Compound & Space group & Functional & Remark & Volume [Å³ per atom] \\
\hline
Fe2 O5 & C2/m & DFT (PBEsol) & not the ground state & 10.2 \\